First-principles data

Q: What does r2SCAN+rVV10 with HSE06 band edges give for P63/mmc WSe2(0001) on F-43m BAs(111)A, fit 2?
A: The valence offset (film less substrate) is -0.647 eV and the conduction offset (film less substrate) is -0.985 eV.

Task: estimate the r2SCAN+rVV10 with HSE06 band edges result for the cubic BaO(100)/tetragonal Sr2ZnN2(001) heterojunction.
Answer: valence offset (film less substrate) -1.58 eV and conduction offset (film less substrate) 0.0252 eV

Task: estimate the r2SCAN+rVV10 with HSE06 band edges result for the cubic Si(110)/tetragonal CuGaS2(110) heterojunction.
Answer: valence offset (film less substrate) 0.891 eV and conduction offset (film less substrate) -0.177 eV

Q: What does r2SCAN+rVV10 with HSE06 band edges give for the cubic KMgF3(110)/rhombohedral BaTiO3(11-20) heterojunction?
A: The valence offset (film less substrate) is -3.11 eV and the conduction offset (film less substrate) is 3.02 eV.

Q: What does r2SCAN+rVV10 with HSE06 band edges give for the rock-salt LiF(100)/cubic Ba2MgWO6(100) heterojunction?
A: The valence offset (film less substrate) is -2.45 eV and the conduction offset (film less substrate) is 5.11 eV.

Q: What does r2SCAN+rVV10 with HSE06 band edges give for the orthorhombic SrHfO3(010)/orthorhombic Sr3Sn2O7(100) heterojunction?
A: The valence offset (film less substrate) is 0.0406 eV and the conduction offset (film less substrate) is 1.65 eV.

Q: What does r2SCAN+rVV10 with HSE06 band edges give for 4H SiC(11-20) on R-3m B6O(01-12)?
A: The valence offset (film less substrate) is -0.0481 eV and the conduction offset (film less substrate) is 0.290 eV.

Q: What does r2SCAN+rVV10 with HSE06 band edges give for the cubic InP(110)/perovskite CaSnO3(010) heterojunction?
A: The valence offset (film less substrate) is 2.36 eV and the conduction offset (film less substrate) is -0.470 eV.